Computed values

Task: estimate the PET-OMat-S (machine-learned potential) result for TiNb5Co6 (space group Immm, No. 71).
Answer: Voigt–Reuss–Hill shear modulus 68.14 GPa, VRH-averaged elastic modulus E 182.2 GPa, isotropic Poisson ratio (VRH) 0.337, polycrystalline longitudinal elastic wave velocity v_l 5.708 km/s, aggregate shear-wave velocity V_S 2.832 km/s and Debye temperature (elastic) 391.6 K